DFT results

CuAg<sub>3</sub>In<sub>4</sub>Te<sub>8</sub> [#8] was studied in HSE06 (remark: doubtful: it includes the strain energy of another functional's geometry), where its ΔH<sub>mix</sub> relative to AgInTe<sub>2</sub> (Pmn21) and CuInTe<sub>2</sub> (Pmn21) equals 2.103 meV per atom.

CuAgIn<sub>2</sub>Te<sub>4</sub> [#6] was studied in HSE06 (remark: doubtful: it includes the strain energy of another functional's geometry), where its ΔH<sub>mix</sub> relative to AgInTe<sub>2</sub> (Pmn21) and CuInTe<sub>2</sub> (Pmn21) equals 2.115 meV per atom.